Simulation summary

Compound & Theory & Remark & E$_{ads}$ (vs. isolated atom, negative = bound) [eV] \\
\hline
single Co adatom on S-covered Pt(111) (θ_S = 0.25 ML) & r²SCAN+rVV10 & this method missed its lab check on metal adatoms; the program warned about an electronic state; the added element's arrangement is assumed & -3.496 \\